Computed values

formula & symmetry & system & method & remark & result \\
\hline
Ca4AuAg2 & R-3m & neutral Ag vacancy, 28-atom cell & DFT-r2SCAN & - & near-Fermi-level density of states (DOS, window half-width ≈ 0.4 eV) 0.663 states/eV per atom \\
Ni3Sn-type Ni$_3$In & - & $\mathrm{Ta_{In}}$, 1 out of 6 & DFT-r2SCAN & - & near-Fermi-level density of states (DOS, window half-width ≈ 0.4 eV) 0.919 states/eV per atom; degree of spin polarisation around E$_F$ -20.00 %; largest local spin magnetic moment μ$_{spin}$ 0.190 Bohr magnetons \\
YRh$_2$NiSi$_2$ & Imma & neutral $\mathrm{Rh_{Si}}$, 36-atom supercell & DFT-r2SCAN & - & near-Fermi-level density of states (DOS, window half-width ≈ 0.4 eV) 0.352 states/eV per atom \\
CaLaBi$_6$ & P4/mmm & $\mathrm{In_{Bi}}$ (next to 8 Bi and 4 Ca), 1 out of 24 & TM & - & near-Fermi-level density of states (DOS, window half-width ≈ 0.4 eV) 0.571 states/eV per atom \\
Nb12MoAl3 & Pmmm & neutral Nb vacancy (site 5 of 5), 32-atom cell & DFT-HSE06 & - & near-Fermi-level density of states (DOS, window half-width ≈ 0.4 eV) 0.746 states/eV per atom \\
β-Ti$_3$Au & - & $\mathrm{Rh_{Au}}$, 1 out of 8 & DFT (LDA) & - & near-Fermi-level density of states (DOS, window half-width ≈ 0.4 eV) 1.180 states/eV per atom \\
CuInSn & R$\bar{3}$m & neutral $\mathrm{V_{Cu}}$, 24-atom supercell & OFR2 & - & near-Fermi-level density of states (DOS, window half-width ≈ 0.4 eV) 0.400 states/eV per atom \\
TiRu3Al2 & P4/mmm & - & optB86b-vdW & - & near-Fermi-level density of states (DOS, window half-width ≈ 0.4 eV) 0.633 states/eV per atom \\
Cd5HgO6 & C2/m & Zn substituting for Cd (site 2 of 3), 1 in 15 & DFT-r2SCAN & doubtful: the average over energy may be far from the value at the Fermi level itself, and can even change the other way & near-Fermi-level density of states (DOS, window half-width ≈ 0.4 eV) 0.247 states/eV per atom \\
GeSi$_7$C$_7$Sn & P3m1 & $\mathrm{Ga_{Si}}$ (site 4 of 7), 1 out of 21 & r2SCAN-L & - & near-Fermi-level density of states (DOS, window half-width ≈ 0.4 eV) 0.068 states/eV per atom \\
Sc$_4$SiTe$_3$ & I4/mmm & $\mathrm{Sb_{Si}}$, 1 out of 4 & DFT (LDA) & - & near-Fermi-level density of states (DOS, window half-width ≈ 0.4 eV) 0.519 states/eV per atom \\
Cu3Au-type Pt$_3$In & - & $\mathrm{Mo_{In}}$, 1 out of 8 & DFT-PBEsol & - & near-Fermi-level density of states (DOS, window half-width ≈ 0.4 eV) 0.587 states/eV per atom \\
Co7Pt6 & R-3m & - & PBEsol+SOC & - & near-Fermi-level density of states (DOS, window half-width ≈ 0.4 eV) 1.262 states/eV per atom; largest local spin magnetic moment μ$_{spin}$ 1.840 Bohr magnetons; magnitude of the largest atomic orbital magnetic moment 0.108 Bohr magnetons \\
LiW$_{31}$ & Fm$\bar{3}$m & - & DFT-HSE06 & - & near-Fermi-level density of states (DOS, window half-width ≈ 0.4 eV) 0.321 states/eV per atom \\
ScV$_2$B$_6$ & P6/mmm & $\mathrm{Nb_{V}}$, 1 out of 12 & OFR2 & - & near-Fermi-level density of states (DOS, window half-width ≈ 0.4 eV) 0.325 states/eV per atom \\
B2 PdCu & - & - & DFT-PBEsol & - & near-Fermi-level density of states (DOS, window half-width ≈ 0.4 eV) 1.123 states/eV per atom \\
ScMnFeB$_2$ & I$\bar{4}$m2 & - & AM05 & - & near-Fermi-level density of states (DOS, window half-width ≈ 0.4 eV) 0.672 states/eV per atom; degree of spin polarisation around E$_F$ 22.85 %; largest local spin magnetic moment μ$_{spin}$ 1.352 Bohr magnetons \\
WGe$_2$ (tungsten digermanide) & I4/mmm & $\mathrm{Ni_{Ge}}$, 25% Ni substitution & DFT (LDA) & - & near-Fermi-level density of states (DOS, window half-width ≈ 0.4 eV) 0.862 states/eV per atom \\
SrCa$_2$Pt$_8$Pd & C2/m & neutral $\mathrm{Pd_{Pt}}$ (7-fold site), 36-atom supercell & GAM & - & near-Fermi-level density of states (DOS, window half-width ≈ 0.4 eV) 0.630 states/eV per atom \\
LaY$_{14}$Zr & P4/mmm & neutral $\mathrm{V_{Y}}$ (site 2 of 5), 32-atom supercell & DFT-PBEsol & - & near-Fermi-level density of states (DOS, window half-width ≈ 0.4 eV) 1.554 states/eV per atom \\
Sn$_2$Ge$_5$ & P1 & - & DFT (LDA) & - & near-Fermi-level density of states (DOS, window half-width ≈ 0.4 eV) 0.068 states/eV per atom \\
TiPtIn & P-62m & - & DFT-r2SCAN & - & near-Fermi-level density of states (DOS, window half-width ≈ 0.4 eV) 0.455 states/eV per atom; degree of spin polarisation around E$_F$ 28.73 %; polycrystalline shear modulus in the Voigt-Reuss-Hill approximation 58.96 GPa; Young's modulus (Voigt–Reuss–Hill average) 156.5 GPa; single-crystal elastic constant C11 254.5 GPa; single-crystal elastic constant C12 135.2 GPa \\
PtAl$_3$ & Cmcm & neutral $\mathrm{V_{Pt}}$, 32-atom supercell & DFT-HSE06 & - & near-Fermi-level density of states (DOS, window half-width ≈ 0.4 eV) 0.238 states/eV per atom \\
BaPdP & P2$_1$3 & - & vdW-DF-C09 & - & near-Fermi-level density of states (DOS, window half-width ≈ 0.4 eV) 0.431 states/eV per atom \\